α-cristobalite SiO₂(101) at a surface fluorine density of 4.9 nm⁻², ligand transfer F* + Al(CH3)2(OCH3) → OCH3* + AlF(CH3)2, which hands OCH3 to a top Si atom (originally bonded to 3 O and 1 F), 1.63 nm² cell / rev-vdW-DF2//r2SCAN+rVV10 (remark: r2SCAN+rVV10 missed its lab check on barriers; no saddle was found) / forward activation barrier starting from the adsorbed reactant: 0.67 eV / overall barrier height with desorption, max(Ej − Ei) for state j after state i: 0.67 eV
Si(111), with one H on each top Si atom, etch step (*Si)Ge(OH)3 + H(g) → *Si• + GeH(OH)3(g) (H• breaking the last Ge-Si back bond, from the Ge side), 1.15 nm² cell / r2SCAN+rVV10 (remark: this method missed its lab check on barriers; for an etchant aimed at that atom, though a free one may go elsewhere; no saddle was found; semilocal DFT tends to lower or remove radicals' barriers) / activation energy relative to the start of the reaction path: 0.00 eV / overall barrier height (greatest energy of any state above any preceding one, desorption steps included): 0.31 eV